DFT results

## trigonal NbS3SeW (P3m1)
GFN1-xTB (tight binding) results
lowest optical phonon at the zone centre (negative if imaginary): 15.49 cm⁻¹

## hcp Zn
DFT (PBEsol) results
lowest optical phonon at the zone centre (negative if imaginary): 76.96 cm⁻¹